DFT results

| crystal | system | functional | remark | result |
|---|---|---|---|---|
| a-HfO2 with a surface OH coverage of 6.7 per nm² | reaction [C5H7O2]* + Hf(NO3)4 → NO3* + [C5H7O2]Hf(NO3)3* at a full inhibitor layer of acetylacetone (enol) (bound by Hacac + OH* → C5H7O2* + H2O; 3.3 per nm²), 1.19 nm² cell | r²SCAN+rVV10 | not checked against measurements; one patch of a glass that a learned potential made | reaction energy from the separated reactants to the adsorbed products -0.90 eV |
| clean TiN (100) facet | reaction Mo(CO)6 → Mo(CO)5* + CO* at a full inhibitor layer of hexanethiol (bound by HexSH → C6H13S* + ½ H2; 5.6 per nm²), less one molecule per cell,, 1.78 nm² cell, gas at 10 Pa | transition-state theory on rev-vdW-DF2//r²SCAN+rVV10 | not checked against measurements; from a constrained structure, not a true saddle; with estimated vibrations | log k (base 10, k in s⁻¹) for the surface reaction from the adsorbed state at 250 °C -54.3 |
| a-SiO2 with a surface OH coverage of 4.1 per nm² | reaction O-H* + CoCp(CO)2 → O-Co(CO)2* + CpH (CoCp(CO)2 = dicarbonyl(cyclopentadienyl)cobalt) at a full inhibitor layer of acetic acid (bound by AcOH + OH* → C2H3O2* + H2O; 3.4 per nm²), less one molecule per cell,, 1.45 nm² cell, gas at 10 Pa | transition-state theory on r²SCAN+rVV10 | not checked against measurements; one patch of a glass that a learned potential made; the slab has a lower form; with estimated vibrations | log10(net TOF / s⁻¹) at 150 °C, without competing reactions -18.1; log10(net TOF / s⁻¹) at 250 °C, without competing reactions -14.8; log10(net TOF / s⁻¹) at 350 °C, without competing reactions -12.4 |
| clean tungsten (110) surface | reaction HfI4 → HfI3* + I* at a full inhibitor layer of butanethiol (bound by BuSH → C4H9S* + ½ H2; 6.1 per nm²), 1.48 nm² cell, gas at 10 Pa | transition-state theory on optB88-vdW//r²SCAN+rVV10 | not checked against measurements; from a constrained structure, not a true saddle; the inhibitors move aside, over an unknown barrier; with estimated vibrations | log k (base 10, k in s⁻¹) for the surface reaction from the adsorbed state at 250 °C -35.5 |
| bare Ru(0001) | reaction HfCp(NMe2)3 → Hf(C5H5)(NMe2)2* + NMe2* (HfCp(NMe2)3 = (cyclopentadienyl)tris(dimethylamido)hafnium) at a full inhibitor layer of butyl(dimethylamino)dimethylsilane (bound by SiMe2(nBu)(NMe2) → SiC8H20N* + ½ H2; 1.9 per nm²), 1.57 nm² cell | r²SCAN+rVV10 | not checked against measurements; the inhibitors move aside, over an unknown barrier | transition-state energy referenced to the reactants at infinite separation 1.96 eV; transition-state energy relative to the adsorbed state 2.74 eV; ΔE‡ shift of the TS level by the inhibitor (inhibited − uninhibited, best site on each) 4.45 eV |
| clean copper (111) surface | reaction SiC4H11* → C4H9* + SiH* + H* at a full inhibitor layer of butylsilane (bound by SiH3(nBu) → SiC4H11* + ½ H2; 6.1 per nm²), 1.48 nm² cell | r²SCAN+rVV10 | this method missed its lab check on layers' densities and losses; other bonds change too; the products may lie far above their lowest places | E_rxn, adsorbed final state 1.53 eV |
| 0.50 ML O/Mo(110) in the (2×1) phase (3-fold hollow sites) | MoO2Cl2 adsorbed on a full inhibitor layer of aniline (bound by aniline → C6H6N* + ½ H2; 3.9 per nm²), 1.82 nm² cell, gas at 10 Pa | transition-state theory on r²SCAN+rVV10 | not checked against measurements; with estimated vibrations | log10(equilibrium coverage) of the molecularly adsorbed species at 400 °C, as a fraction of sites and with reactions neglected -9.1 |